Relaxed structures from a DFT study of CH2 adsorbed on Ru(0001) precovered with 11.8 O per nm²

They can include metastable forms and reference structures, such as a clean host or a free molecule. Learned potentials proposed many of the starting structures, and made any amorphous part.

A slab (CH2O12Ru64), relaxed in rev-vdW-DF2 with the first 32 atoms held:
79
Lattice="10.8425 0 0 -5.4212 9.3898 0 0 0 22.5" pbc="T T F"
Ru 0 1.565 6
Ru 2.711 1.565 6
Ru 5.421 1.565 6
Ru 8.132 1.565 6
Ru -1.355 3.912 6
Ru 1.355 3.912 6
Ru 4.066 3.912 6
Ru 6.777 3.912 6
Ru -2.711 6.26 6
Ru 0 6.26 6
Ru 2.711 6.26 6
Ru 5.421 6.26 6
Ru -4.066 8.607 6
Ru -1.355 8.607 6
Ru 1.355 8.607 6
Ru 4.066 8.607 6
Ru 1.355 0.783 8.138
Ru 4.066 0.783 8.138
Ru 6.777 0.783 8.138
Ru 9.487 0.783 8.138
Ru 0 3.13 8.138
Ru 2.711 3.13 8.138
Ru 5.421 3.13 8.138
Ru 8.132 3.13 8.138
Ru -1.355 5.477 8.138
Ru 1.355 5.477 8.138
Ru 4.066 5.477 8.138
Ru 6.777 5.477 8.138
Ru -2.711 7.825 8.138
Ru 0 7.825 8.138
Ru 2.711 7.825 8.138
Ru 5.421 7.825 8.138
Ru -0.007 1.585 10.243
Ru -1.338 3.903 10.247
Ru 1.334 3.908 10.243
Ru -2.719 6.287 10.25
Ru 1.358 8.606 10.248
Ru 2.7 1.571 10.31
Ru 5.417 1.583 10.254
Ru 8.122 1.572 10.303
Ru 4.071 3.909 10.251
Ru 6.749 3.906 10.25
Ru -0.011 6.266 10.303
Ru 2.711 6.27 10.258
Ru 5.384 6.281 10.336
Ru -4.06 8.605 10.251
Ru -1.373 8.602 10.254
Ru 4.058 8.602 10.258
Ru 1.378 0.772 12.422
Ru 4.046 0.794 12.422
Ru 6.795 0.795 12.42
Ru 9.465 0.798 12.405
Ru 0.004 3.127 12.446
Ru 2.731 3.115 12.422
Ru 8.147 3.101 12.413
Ru -1.323 5.479 12.413
Ru 1.33 5.489 12.405
Ru 6.793 5.467 12.377
Ru -0.002 7.803 12.42
Ru 5.413 3.131 12.47
Ru -2.716 7.832 12.47
Ru 2.685 7.84 12.462
Ru 4.104 5.495 12.613
Ru 5.425 7.782 12.613
O 0.009 1.553 13.638
O 1.37 3.911 13.638
O 6.816 3.892 13.644
O -2.674 6.236 13.643
O 5.426 1.55 13.652
O 4.042 3.826 13.728
O -1.348 3.908 13.657
O 2.586 6.27 13.688
O -1.34 8.61 13.652
O 1.327 8.624 13.662
O -4.003 8.671 13.728
O 3.995 8.71 13.688
C 5.129 6.428 14.159
H 5.966 5.945 14.679
H 4.411 6.843 14.881

A slab (CH2O12Ru64), relaxed in rev-vdW-DF2 with the first 32 atoms held:
79
Lattice="10.8425 0 0 -5.4212 9.3898 0 0 0 22.5" pbc="T T F"
Ru 0 1.565 6
Ru 2.711 1.565 6
Ru 5.421 1.565 6
Ru 8.132 1.565 6
Ru -1.355 3.912 6
Ru 1.355 3.912 6
Ru 4.066 3.912 6
Ru 6.777 3.912 6
Ru -2.711 6.26 6
Ru 0 6.26 6
Ru 2.711 6.26 6
Ru 5.421 6.26 6
Ru -4.066 8.607 6
Ru -1.355 8.607 6
Ru 1.355 8.607 6
Ru 4.066 8.607 6
Ru 1.355 0.783 8.138
Ru 4.066 0.783 8.138
Ru 6.777 0.783 8.138
Ru 9.487 0.783 8.138
Ru 0 3.13 8.138
Ru 2.711 3.13 8.138
Ru 5.421 3.13 8.138
Ru 8.132 3.13 8.138
Ru -1.355 5.477 8.138
Ru 1.355 5.477 8.138
Ru 4.066 5.477 8.138
Ru 6.777 5.477 8.138
Ru -2.711 7.825 8.138
Ru 0 7.825 8.138
Ru 2.711 7.825 8.138
Ru 5.421 7.825 8.138
Ru 2.695 1.575 10.248
Ru -1.374 3.914 10.246
Ru 4.059 3.917 10.233
Ru 6.779 3.907 10.238
Ru -1.346 8.598 10.239
Ru -0.001 1.562 10.258
Ru 5.42 1.568 10.311
Ru 8.128 1.577 10.263
Ru 1.356 3.912 10.301
Ru -2.712 6.264 10.301
Ru -0.007 6.283 10.259
Ru 2.729 6.269 10.293
Ru 5.409 6.277 10.256
Ru -4.082 8.616 10.266
Ru 1.343 8.609 10.253
Ru 4.069 8.608 10.276
Ru 4.085 0.788 12.412
Ru 6.739 0.786 12.419
Ru 0.028 3.13 12.415
Ru 5.416 3.105 12.428
Ru 2.705 3.16 12.408
Ru 1.372 5.439 12.393
Ru -1.387 5.47 12.382
Ru 6.799 5.483 12.414
Ru -2.709 7.801 12.417
Ru 1.349 0.815 12.48
Ru 9.487 0.79 12.497
Ru 8.096 3.145 12.457
Ru 4.024 5.463 12.531
Ru 5.432 7.81 12.47
Ru -0.027 7.855 12.459
Ru 2.693 7.793 12.556
O 2.754 1.616 13.646
O -1.335 3.949 13.64
O -0.039 6.211 13.6
O 0.024 1.641 13.711
O 8.057 1.575 13.663
O 4.052 3.836 13.697
O 6.754 3.929 13.674
O 5.496 6.239 13.676
O -4.027 8.573 13.663
O -1.389 8.61 13.675
O 4.09 8.617 13.707
O 1.289 8.661 13.702
C 2.841 6.284 13.979
H 2.014 5.677 14.432
H 3.437 6.652 14.83

A slab (CH2O12Ru64), relaxed in rev-vdW-DF2 with the first 32 atoms held:
79
Lattice="10.8425 0 0 -5.4212 9.3898 0 0 0 22.5" pbc="T T F"
Ru 0 1.565 6
Ru 2.711 1.565 6
Ru 5.421 1.565 6
Ru 8.132 1.565 6
Ru -1.355 3.912 6
Ru 1.355 3.912 6
Ru 4.066 3.912 6
Ru 6.777 3.912 6
Ru -2.711 6.26 6
Ru 0 6.26 6
Ru 2.711 6.26 6
Ru 5.421 6.26 6
Ru -4.066 8.607 6
Ru -1.355 8.607 6
Ru 1.355 8.607 6
Ru 4.066 8.607 6
Ru 1.355 0.783 8.138
Ru 4.066 0.783 8.138
Ru 6.777 0.783 8.138
Ru 9.487 0.783 8.138
Ru 0 3.13 8.138
Ru 2.711 3.13 8.138
Ru 5.421 3.13 8.138
Ru 8.132 3.13 8.138
Ru -1.355 5.477 8.138
Ru 1.355 5.477 8.138
Ru 4.066 5.477 8.138
Ru 6.777 5.477 8.138
Ru -2.711 7.825 8.138
Ru 0 7.825 8.138
Ru 2.711 7.825 8.138
Ru 5.421 7.825 8.138
Ru 8.137 1.576 10.25
Ru -1.353 3.908 10.247
Ru 1.361 3.892 10.214
Ru -1.377 8.626 10.24
Ru -0.01 1.574 10.312
Ru 2.719 1.577 10.266
Ru 5.402 1.565 10.261
Ru 4.049 3.904 10.261
Ru 6.778 3.913 10.294
Ru -2.718 6.279 10.261
Ru 0.005 6.266 10.291
Ru 2.696 6.254 10.277
Ru 5.426 6.276 10.264
Ru -4.078 8.599 10.267
Ru 1.337 8.608 10.284
Ru 4.078 8.611 10.265
Ru 1.325 0.804 12.42
Ru 6.771 0.784 12.411
Ru 9.495 0.805 12.407
Ru 0.012 3.147 12.405
Ru -1.351 5.488 12.404
Ru 4.061 5.48 12.4
Ru 1.37 5.576 12.449
Ru 2.647 7.798 12.38
Ru 4.091 0.773 12.485
Ru 5.41 3.124 12.494
Ru 8.173 3.116 12.467
Ru 2.685 3.156 12.47
Ru 6.786 5.494 12.491
Ru -2.681 7.815 12.479
Ru 0.099 7.789 12.45
Ru 5.416 7.835 12.461
O 3.987 8.609 13.61
O 5.459 1.52 13.703
O 8.161 1.511 13.668
O 2.647 1.57 13.671
O -1.285 3.929 13.667
O 6.799 3.906 13.665
O 1.321 3.981 13.657
O 4.022 3.969 13.681
O -2.638 6.258 13.7
O 5.351 6.275 13.674
O -1.262 8.559 13.667
O -4.091 8.667 13.673
C 1.134 6.903 14.009
H 2.008 7.377 14.515
H 0.463 6.544 14.807

A slab (CH2O12Ru64), relaxed in rev-vdW-DF2 with the first 32 atoms held:
79
Lattice="10.8425 0 0 -5.4212 9.3898 0 0 0 22.5" pbc="T T F"
Ru 0 1.565 6
Ru 2.711 1.565 6
Ru 5.421 1.565 6
Ru 8.132 1.565 6
Ru -1.355 3.912 6
Ru 1.355 3.912 6
Ru 4.066 3.912 6
Ru 6.777 3.912 6
Ru -2.711 6.26 6
Ru 0 6.26 6
Ru 2.711 6.26 6
Ru 5.421 6.26 6
Ru -4.066 8.607 6
Ru -1.355 8.607 6
Ru 1.355 8.607 6
Ru 4.066 8.607 6
Ru 1.355 0.783 8.138
Ru 4.066 0.783 8.138
Ru 6.777 0.783 8.138
Ru 9.487 0.783 8.138
Ru 0 3.13 8.138
Ru 2.711 3.13 8.138
Ru 5.421 3.13 8.138
Ru 8.132 3.13 8.138
Ru -1.355 5.477 8.138
Ru 1.355 5.477 8.138
Ru 4.066 5.477 8.138
Ru 6.777 5.477 8.138
Ru -2.711 7.825 8.138
Ru 0 7.825 8.138
Ru 2.711 7.825 8.138
Ru 5.421 7.825 8.138
Ru 2.695 1.576 10.239
Ru 4.059 3.918 10.236
Ru -1.362 8.597 10.241
Ru 1.356 8.607 10.233
Ru -0.004 1.565 10.268
Ru 5.419 1.572 10.313
Ru 8.136 1.569 10.259
Ru -1.356 3.918 10.251
Ru 1.355 3.898 10.28
Ru 6.779 3.919 10.261
Ru -2.712 6.266 10.267
Ru -0.023 6.277 10.282
Ru 2.731 6.277 10.27
Ru 5.414 6.27 10.277
Ru -4.073 8.609 10.284
Ru 4.064 8.609 10.278
Ru 1.336 5.47 12.326
Ru 4.089 0.799 12.4
Ru 6.748 0.803 12.418
Ru 2.704 3.127 12.398
Ru 5.423 3.095 12.421
Ru 0.036 3.172 12.413
Ru -1.307 5.493 12.413
Ru -0.009 7.827 12.396
Ru 1.353 0.813 12.475
Ru 9.479 0.782 12.507
Ru 8.111 3.118 12.481
Ru 4.015 5.459 12.518
Ru 6.775 5.473 12.504
Ru -2.69 7.812 12.474
Ru 2.668 7.79 12.519
Ru 5.399 7.816 12.495
O 2.752 1.604 13.658
O 8.068 1.557 13.695
O 0.031 1.658 13.688
O 4.042 3.831 13.676
O 6.737 3.865 13.693
O -1.263 3.968 13.662
O -2.618 6.246 13.689
O 5.407 6.25 13.714
O -4.056 8.617 13.67
O -1.304 8.628 13.658
O 1.272 8.629 13.675
O 4.047 8.6 13.719
C 2.65 6.225 13.848
H 1.653 5.651 14.155
H 3.06 6.461 14.843
